| Formula | Symmetry | System | Theory | Remark | Result |
|---|---|---|---|---|---|
| SiCl₂I* on ScSi(010) (Sc/Si termination, cell with c < a < b) | - | - | rev-vdW-DF2 | - | net adsorbate charge (Bader partitioning of the electron density) -1.02 e; ΔWF on adsorption, 1.16 nm² per adsorbate 1.02 eV; largest harmonic frequency of the adsorbed species 440 1/cm |
| Ir(CH₂CHCH₂)₃* + O* → Ir(CH₂CHCH₂)₂(CH₂CHCH)* + OH* on Ir(100) | - | - | r2SCAN+rVV10//rev-vdW-DF2 | this method puts whole depositions too far uphill | surface reaction energy ΔE, each adsorbate in its own cell -4.19 eV |
| rutile germania | - | antimony substituting for germanium, net charge +1 e | PBEsol (partly with r2SCAN force constants) + T-matrix | not checked against measurements; the defect's scattering is probably a little low; a charged defect's resonance can depend on the cell's size | lowest phonon scattering resonance frequency (sharp or broad) from phase-shift analysis 4.4 THz |
| an extra La atom in amorphous Pd80Si20 | - | relaxed from the largest voids, mean over sites | r2SCAN | not checked against measurements; a learned potential made the glass | dissolution energy relative to bulk La -1.89 eV |
| wurtzite aluminum nitride | - | boron-calcium pair (B_Al–Ca_Al), charge +1, spin 1, about C1 symmetry, nucleus: Al with 4 N at 1.84 to 1.92 Å, 1.88 Å from the atom with the most spin | HSE06 | the isotropic part lacks core polarization | smallest-magnitude principal value of the ²⁷Al hyperfine tensor -23.9 MHz; intermediate-magnitude principal value of the ²⁷Al hyperfine tensor -26.7 MHz; largest-magnitude principal value of the ²⁷Al hyperfine tensor -27.5 MHz |
| indium(III) phosphide | #216 | substitutional N on the P site at the In-core 90° Shockley partial, Burgers vector 1/6⟨112⟩, line along ⟨110⟩, glide plane (111), core structure: glide set, with the double-period reconstruction, one defect per 16.7 Å of line | r2SCAN | this method missed its lab check in Si | defect–dislocation binding energy at EF = EV + 0.54 eV, positive for attraction 0.44 eV; defect–dislocation binding energy at EF = EV + 1.03 eV, positive for attraction 0.43 eV |
| bare GaN(101̄0) surface | - | ordered monolayer of the amine C12H27N (R-NH2 → RNH2*, R = dodecyl), grafting density 4.06 molecules/nm², 2 per simulation cell | BEEF-vdW on rev-vdW-DF2 geometries | not checked against measurements; protons moved, so the layer isn't quite the equation's product | energy of reaction per attached molecule starting from the unfunctionalised substrate and the gas (negative if downhill) -2.28 eV |
| iron | #229 | cleavage fracture on a (100) plane decorated with P_Fe substitutional defects, 3.22 P atoms/nm² (1 per 4 primitive surface cells), charge-neutral supercell, cleaved between atomic layers 1.39 Å apart | r2SCAN+rVV10 on rescaled PBEsol geometries | not checked against measurements | relaxed work of separation W_sep (both surfaces combined) 4.97 J/m² |
| interstitial hydrogen near the interface between amorphous Al₂O₃ and bixbyite In₂O₃(001) | - | host a-Al₂O₃, depth from interface 2: 0.6 Å, bonded neighbors: 1 O at q = +1, 2 Al at q = -1 | TASK | one site in one model; one charge is only metastable; the same calculation in HSE06 missed its lab check | E(+1/0) − EV in bixbyite In₂O₃ 5.39 eV |
| antipolar orthorhombic (Pbca) HfO2 with uncompensated vacancies on 1.56% of the O sites | - | clamped to the polar phase's (001) plane at 0% biaxial strain, in its own lowest orientation, Hf32O63 cell | LDA | not checked against measurements | calculated electronic band gap (counting any defect levels) 1.6 eV |
| bare 4H-SiC(112̄0) | - | surface Si atom (bonded to 3 C, and to C of the adsorbate; 0.1 Å above the adsorbate-free surface's top heavy atom) beside reacted SiMe3Cl (split into C2H6ClSi (on C and Si) and CH3 (on Si)), surface coverage 0.93 nm⁻² | HSE06 ΔSCF on r2SCAN+rVV10 geometries | its lab check passed, but had no case like this; other products may be lower | Si 2p3/2 BE (vs. E_vac of the adsorbate-free surface, one-point calibration to experiment) 105.41 eV; ΔBE(Si 2p3/2) vs. the substrate peak -0.15 eV |
| molybdenum monocarbide | #187 | indium diffusion by exchange with a vacancy, substitutional on the C site, paired with V_C | r2SCAN | - | Bader atomic charge of indium in the transition-state configuration 0.24 e; local magnetic moment on In in the transition state 0 μ_B; defect relaxation volume in the saddle-point configuration 19.1 Å3; closest In-C contact in the saddle-point configuration 2.13 Å; closest In-Mo contact in the saddle-point configuration 2.36 Å |
| gas-phase dissociative ionization e⁻ + Zr(SiMe3)(OMe)3 → Zr(SiMe3)(OMe)2 + OCH3⁺ (rearranged) + 2 e⁻ | - | - | B2GP-PLYP-D3(BJ)//ωB97X-D3(BJ) | not checked against measurements | reaction threshold energy from thermochemistry at 0 K 12.49 eV |
| substitutional H at a lattice site 0.7 Å below the stepped Rh(211) surface | - | vacancy formation included, H at the side of the vacancy | r2SCAN+rVV10 on rescaled rev-vdW-DF2 geometries | the same calculation in rev-vdW-DF2 missed its lab check on pure metals; the slab may have a lower magnetic state | defect formation energy of substitutional H at Rh site, referenced to gaseous ½ H₂ and elemental solid Rh 0.69 eV; segregation energy ΔE_seg referenced to a like site 4.5 Å beneath the surface (negative values favour this site) -1.10 eV |
| OH-terminated α-cristobalite SiO₂(101) with 4.9 OH nm⁻² as single silanols | - | reaction O-SiHCl2* + OH → O-SiCl2* + H2O (hydrogen abstraction by a radical; following O-H* + SiHCl3 → O-SiHCl2* + HCl; the grafted Si is bonded to one O of the surface), 1.63 nm² supercell | r2SCAN+rVV10 | the saddle covers only a later part of the step; charges from the smooth valence density | q_Bader(reacting Si) at the TS 2.79 e; q_Bader(reacting H) at the TS 0.07 e; q_Bader(reacting O) at the TS -1.21 e |
| WClF₅ + HCl → WCl₂F₄ + HF protolysis transition state in the gas phase | - | singlet pathway | ωB97X-D3(BJ) | - | H···F separation in the nascent bond 1.23 Å; Mayer bond order of the forming H-F bond 0.34 |